an isolated pair of neutral Y and Lu atoms, lowest electronic state found, spin-unrestricted
functional: scalar-relativistic r²SCAN
net number of unpaired electrons at 2.4 Å: 4
net number of unpaired electrons at 2.6 Å: 4

two-atom system of uncharged Al and Tc in free space, lowest unrestricted SCF solution located
functional: scalar-relativistic Hartree-Fock
remark: unlike r2SCAN's
net number of unpaired electrons at 0.4 Å: 2
net number of unpaired electrons at 0.8 Å: 2
net number of unpaired electrons at 1.3 Å: 4
net number of unpaired electrons at 1.4 Å: 4

an isolated pair of neutral Ti and Kr atoms, lowest electronic state found, spin-unrestricted
functional: scalar-relativistic ωB97M-V
remark: unlike r2SCAN's
net number of unpaired electrons at 0.35 Å: 0.00
net number of unpaired electrons at 1.1 Å: 4
net number of unpaired electrons at 1.2 Å: 2
net number of unpaired electrons at 1.3 Å: 2
net number of unpaired electrons at 1.4 Å: 2
net number of unpaired electrons at 2 Å: 2

two-atom system of uncharged Ca and Ga in free space, lowest unrestricted SCF solution located
functional: scalar-relativistic Hartree-Fock
remark: unlike r2SCAN's
net number of unpaired electrons at 0.3 Å: 3
net number of unpaired electrons at 1.1 Å: 3
net number of unpaired electrons at 1.2 Å: 3
net number of unpaired electrons at 1.3 Å: 3
net number of unpaired electrons at 1.4 Å: 3
net number of unpaired electrons at 1.5 Å: 3

two-atom system of uncharged Cr and Ag in free space, lowest unrestricted SCF solution located
functional: scalar-relativistic r²SCAN
net number of unpaired electrons at 0.7 Å: 3
net number of unpaired electrons at 0.8 Å: 3
net number of unpaired electrons at 0.9 Å: 3
net number of unpaired electrons at 1 Å: 3
net number of unpaired electrons at 1.1 Å: 3
net number of unpaired electrons at 1.2 Å: 3

two-atom system of uncharged Fe and Pd in free space, lowest unrestricted SCF solution located
functional: scalar-relativistic r²SCAN
net number of unpaired electrons at 0.7 Å: 2
net number of unpaired electrons at 0.8 Å: 2
net number of unpaired electrons at 0.9 Å: 2
net number of unpaired electrons at 1 Å: 2
net number of unpaired electrons at 1.1 Å: 2
net number of unpaired electrons at 1.2 Å: 2

two-atom system of uncharged F and Bi in free space, lowest unrestricted SCF solution located
functional: scalar-relativistic MP2
remark: unlike r2SCAN's
net number of unpaired electrons at 0.35 Å: 2

an isolated pair of neutral B and Rh atoms, lowest electronic state found, spin-unrestricted
functional: scalar-relativistic Hartree-Fock
remark: unlike r2SCAN's
net number of unpaired electrons at 0.8 Å: 2

two-atom system of uncharged Sn and Hg in free space, lowest unrestricted SCF solution located
functional: scalar-relativistic PBE0
remark: unlike r2SCAN's
net number of unpaired electrons at 0.4 Å: 0.00

two-atom system of uncharged Fe and Nb in free space, lowest unrestricted SCF solution located
functional: scalar-relativistic r²SCAN
remark: spin-contaminated, so the true ground state's may differ
net number of unpaired electrons at 1.1 Å: 1
net number of unpaired electrons at 1.2 Å: 1
net number of unpaired electrons at 1.4 Å: 1
net number of unpaired electrons at 1.5 Å: 1
net number of unpaired electrons at 1.8 Å: 1

two-atom system of uncharged K and Co in free space, lowest unrestricted SCF solution located
functional: scalar-relativistic r²SCAN
net number of unpaired electrons at 0.2 Å: 2
net number of unpaired electrons at 0.25 Å: 2
net number of unpaired electrons at 0.3 Å: 2
net number of unpaired electrons at 0.35 Å: 2
net number of unpaired electrons at 0.4 Å: 2
net number of unpaired electrons at 0.45 Å: 2

an isolated pair of neutral Te and La atoms, lowest electronic state found, spin-unrestricted
functional: scalar-relativistic PBE0
remark: unlike r2SCAN's
net number of unpaired electrons at 1.3 Å: 1
net number of unpaired electrons at 1.8 Å: 1

two-atom system of uncharged Al and Te in free space, lowest unrestricted SCF solution located
functional: scalar-relativistic LDA
remark: unlike r2SCAN's
net number of unpaired electrons at 0.4 Å: 1

two-atom system of uncharged F and Al in free space, lowest unrestricted SCF solution located
functional: scalar-relativistic MP2
remark: unlike r2SCAN's
net number of unpaired electrons at 0.1 Å: 4

two-atom system of uncharged Sn and Te in free space, lowest unrestricted SCF solution located
functional: scalar-relativistic r²SCAN
remark: spin-contaminated, so the true ground state's may differ
net number of unpaired electrons at 0.6 Å: 2

an isolated pair of neutral V and Xe atoms, lowest electronic state found, spin-unrestricted
functional: scalar-relativistic LDA
remark: unlike r2SCAN's
net number of unpaired electrons at 0.7 Å: 1

two-atom system of uncharged O and Ne in free space, lowest unrestricted SCF solution located
functional: scalar-relativistic PBE0
remark: unlike r2SCAN's
net number of unpaired electrons at 0.45 Å: 2
net number of unpaired electrons at 0.6 Å: 2

two-atom system of uncharged N and Hg in free space, lowest unrestricted SCF solution located
functional: scalar-relativistic r²SCAN
net number of unpaired electrons at 1.1 Å: 1
net number of unpaired electrons at 1.2 Å: 1
net number of unpaired electrons at 1.3 Å: 1
net number of unpaired electrons at 1.4 Å: 1
net number of unpaired electrons at 1.5 Å: 1
net number of unpaired electrons at 1.6 Å: 1

isolated neutral O–O atom pair, lowest unrestricted SCF solution located
functional: scalar-relativistic r²SCAN
net number of unpaired electrons at 0.07 Å: 2
net number of unpaired electrons at 0.1 Å: 2
net number of unpaired electrons at 0.125 Å: 2
net number of unpaired electrons at 0.15 Å: 2
net number of unpaired electrons at 0.2 Å: 2
net number of unpaired electrons at 0.3 Å: 2

two-atom system of uncharged Cu and La in free space, lowest unrestricted SCF solution located
functional: scalar-relativistic r²SCAN
net number of unpaired electrons at 1 Å: 2
net number of unpaired electrons at 1.1 Å: 2
net number of unpaired electrons at 1.2 Å: 2
net number of unpaired electrons at 1.3 Å: 2
net number of unpaired electrons at 1.4 Å: 2
net number of unpaired electrons at 1.5 Å: 2

two-atom system of uncharged Kr and Rh in free space, lowest unrestricted SCF solution located
functional: scalar-relativistic r²SCAN
net number of unpaired electrons at 1.4 Å: 1
net number of unpaired electrons at 1.5 Å: 1
net number of unpaired electrons at 1.6 Å: 1
net number of unpaired electrons at 1.8 Å: 1
net number of unpaired electrons at 2 Å: 1
net number of unpaired electrons at 2.2 Å: 1

an isolated pair of neutral O and W atoms, lowest electronic state found, spin-unrestricted
functional: scalar-relativistic r²SCAN
net number of unpaired electrons at 0.2 Å: 0.00
net number of unpaired electrons at 0.25 Å: 0.00
net number of unpaired electrons at 0.3 Å: 0.00
net number of unpaired electrons at 0.35 Å: 0.00
net number of unpaired electrons at 0.4 Å: 0.00
net number of unpaired electrons at 0.45 Å: 0.00

two-atom system of uncharged Sr and Xe in free space, lowest unrestricted SCF solution located
functional: scalar-relativistic ωB97M-V
remark: unlike r2SCAN's
net number of unpaired electrons at 0.4 Å: 0.00
net number of unpaired electrons at 0.5 Å: 2
net number of unpaired electrons at 1.3 Å: 2

two-atom system of uncharged Be and Nb in free space, lowest unrestricted SCF solution located
functional: scalar-relativistic CCSD(T)
remark: unlike r2SCAN's
net number of unpaired electrons at 0.4 Å: 1
net number of unpaired electrons at 1.6 Å: 1

two-atom system of uncharged Ga and Ge in free space, lowest unrestricted SCF solution located
functional: scalar-relativistic r²SCAN
net number of unpaired electrons at 0.25 Å: 1
net number of unpaired electrons at 0.3 Å: 1
net number of unpaired electrons at 0.35 Å: 1
net number of unpaired electrons at 0.4 Å: 1
net number of unpaired electrons at 0.45 Å: 5
net number of unpaired electrons at 0.5 Å: 1

two-atom system of uncharged Sr and Sn in free space, lowest unrestricted SCF solution located
functional: scalar-relativistic CCSD(T)
remark: unlike r2SCAN's
net number of unpaired electrons at 0.7 Å: 0.00

two-atom system of uncharged C and La in free space, lowest unrestricted SCF solution located
functional: scalar-relativistic r²SCAN
net number of unpaired electrons at 0.45 Å: 1
net number of unpaired electrons at 0.5 Å: 1
net number of unpaired electrons at 0.6 Å: 1
net number of unpaired electrons at 0.7 Å: 1
net number of unpaired electrons at 0.8 Å: 1
net number of unpaired electrons at 0.9 Å: 1

two-atom system of uncharged F and Ge in free space, lowest unrestricted SCF solution located
functional: scalar-relativistic LDA
remark: unlike r2SCAN's
net number of unpaired electrons at 0.15 Å: 1

two-atom system of uncharged Li and Ti in free space, lowest unrestricted SCF solution located
functional: scalar-relativistic ωB97M-V
remark: unlike r2SCAN's
net number of unpaired electrons at 1.1 Å: 1
net number of unpaired electrons at 1.2 Å: 1
net number of unpaired electrons at 1.3 Å: 1

two-atom system of uncharged Ar and Au in free space, lowest unrestricted SCF solution located
functional: scalar-relativistic r²SCAN
net number of unpaired electrons at 1.3 Å: 1
net number of unpaired electrons at 1.4 Å: 1
net number of unpaired electrons at 1.5 Å: 1
net number of unpaired electrons at 1.6 Å: 1
net number of unpaired electrons at 1.8 Å: 1
net number of unpaired electrons at 2 Å: 1

two-atom system of uncharged Si and Se in free space, lowest unrestricted SCF solution located
functional: scalar-relativistic r²SCAN
net number of unpaired electrons at 0.2 Å: 2
net number of unpaired electrons at 0.25 Å: 4
net number of unpaired electrons at 0.3 Å: 4
net number of unpaired electrons at 0.35 Å: 2
net number of unpaired electrons at 0.4 Å: 2
net number of unpaired electrons at 0.45 Å: 2

two-atom system of uncharged La and W in free space, lowest unrestricted SCF solution located
functional: scalar-relativistic MP2
remark: less sure, as one determinant describes the pair poorly; unlike r2SCAN's
net number of unpaired electrons at 2.2 Å: 1